V_Hf⁰ (site 2 of 3) in Zr₂Hf₃CN₄ (R3m, No. 160) (supercell of 30 atoms) was studied in optB88-vdW, where its density of states within about 0.4 eV of the Fermi energy equals 0.237 states/eV per atom.
Within r²SCAN+SOC, RbIF (I4/mmm, No. 139) is found to have a calculated smallest direct gap of 1.526 eV.
Within MACE-MPA-0 (machine-learned potential), a (1 1 0)-oriented surface of Cu₂Au (I4/mmm, No. 139) (4.3 Å thin film) is found to have a surface energy γ of 0.94 J/m2.
Hf substituting for In in rock-salt InP (Fm-3m) (6.25% Hf) was studied in r²SCAN-L, where its density of states within about 0.4 eV of the Fermi energy equals 0.425 states/eV per atom.
Ti_Ta in AlTa₄Si (I422, No. 97) (substituted fraction x = 1/16) was studied in BEEF-vdW (remark: doubtful: it includes the strain energy of another functional's geometry), where its energy of substitution equals -0.19 eV.
Znᵢ⁰ in GaZnNi (Pmmm, No. 47) (supercell of 36 atoms) was studied in r2SCAN, where its density of states within about 0.4 eV of the Fermi energy equals 0.355 states/eV per atom.
Ru₃GeSi₂ (P4/mmm, No. 123) was studied in revTPSS, where its density of states within about 0.4 eV of the Fermi energy equals 0.164 states/eV per atom.
Within r²SCAN+rVV10, W_S⁰ (site 1 of 5) in Mo₂WS₅Te (P3m1, No. 156) (supercell of 63 atoms) is found to have a calculated largest spacing between adjacent energy levels near the Fermi level of 0.436 eV and a calculated energy gap between occupied and unoccupied states of 0.017 eV.
A (100)-oriented film of RhIr₈ (slab thickness ca. 8 Å, Miller indices {110} in the underlying cubic lattice, Co substitution at the outermost Ir positions) was studied in vdW-DF-cx, where its magnetic moment per atom equals 0.79 Bohr magnetons per atom.
Within MS-PBEl, V_In⁰ (next to 3 Ga, 2 In and 7 Mg) in Ga₂In₃Mg₄ (C2/m, No. 12) (36-site supercell, all Δμ = 0 relative to the elemental phases) (remark: doubtful: it includes the strain energy of another functional's geometry) is found to have an E_form of 0.88 eV.
Within HSE06, the (110) surface of Pt2AuZn3 (P4/mmm) (6.0 Å film) is found to have a density of states within about 0.2 eV of the Fermi energy of 0.271 states/eV per atom.
PdNiSi (P-62m, No. 189) was studied in OFR2, where its E_form equals -0.48 eV per atom.
V_Ba⁰ in Mg₂BaS₃ (Immm, No. 71) (30-site supercell, all Δμ = 0 relative to the elemental phases) was studied in MACE-MPA-0 (machine-learned potential), where its E_form equals 5.55 eV.
Within rVV10, a (1 1 0)-oriented surface of CuHf₃ (P4/mmm, No. 123) (4.4 Å thin film) (remark: doubtful: it includes the strain energy of another functional's geometry) is found to have a surface energy γ of 1.84 J/m2.
MoNbAs₄ (P2/m, No. 10) was studied in PBEsol, where its E_form equals -0.44 eV per atom.
Within PBEsol, MoW₂Ge₂Si₄ (I4mm, No. 107) is found to have an atomic volume of 13.8 Å^3/atom.
MoW₂Ta₃ (P3m1, No. 156) was studied in r²SCAN+SOC, where its calculated bandgap energy equals 0.00 eV.
Within r2SCAN, Hf_Sc in wolframite-type scandium niobate (substituted fraction x = 1/4) (remark: doubtful) is found to have an energy of substitution of 1.17 eV.
Within HSE06, a (0 0 1)-oriented surface of Ni₃Ru₄ (C2/m, No. 12) (15.2 Å thin film) is found to have a work function φ of 4.77 eV.
ScIrBi (F-43m) was studied in LDA (remark: without LO-TO splitting), where its highest Γ-point phonon frequency equals 202 1/cm.
Li2SrSnSe4 (I-42m) was studied in PBEsol, where its atomic volume equals 24.7 Å^3/atom.
plutonium oxyfluoride (P4/nmm, No. 129) was studied in r2SCAN (remark: doubtful: it includes the strain energy of another functional's geometry), where its E_form equals -3.87 eV per atom.
Within PBEsol, Fe substituting for Ir in Mn4IrCoSi2 (P-4m2) (1 in 4) is found to have an a-axis lattice constant of 3.981 Å, a length of lattice vector c of 5.631 Å, a ⟨d_NN⟩ (dopant site, 8-fold coordination) of 2.398 Å and a relative change in mean atomic volume of -1.501 %.
A (1 1 0)-oriented surface of Zn₅Cu₄Rh (P4/mmm, No. 123) (4.2 Å thin film) was studied in r2SCAN, where its calculated bandgap energy equals 0.00 eV.
Within r²SCAN+rVV10, the (100) surface of MgCoGe (P4/nmm) (9.6 Å film) is found to have a work function φ of 4.36 eV.
In_Sn in SnZnCu₂SSe₃ (P1, No. 1) (substituted fraction x = 1/4) was studied in r2SCAN, where its energy of substitution equals -0.56 eV.
Within PBEsol, a (1 0 0)-oriented surface of Al₂Ag₂Ba (P4/nmm, No. 129) (4.6 Å thin film) is found to have a work function φ of 3.06 eV.
Within MACE-MPA-0 (machine-learned potential), WCo₅Si₄ (P4/mmm, No. 123) is found to have an atomic volume of 10.9 Å^3/atom.
An ultrathin sheet of ThOPo (P4/nmm, No. 129) (layer number N = 1) was studied in r²SCAN+D3(BJ), where its E_vac − E_VBM equals 5.32 eV.
A (001)-oriented film of Ni₃Pt₄Ta₂ (ca. 8 Å thick, in the ordered crystal's own setting, outermost Ni sites occupied by Pd) was studied in PBEsol, where its calculated bandgap energy equals 0.00 eV.
Within r2SCAN, In_Pd in ordered ZrPdCuGa₀.₅Al₀.₅ (P-4m2, No. 115) (doped with 12.5% indium) is found to have a density of states within about 0.4 eV of the Fermi energy of 0.295 states/eV per atom.
Within PBEsol, the (100) surface of PdPtGe (P4/nmm) (5.7 Å film) is found to have a work function φ of 4.89 eV.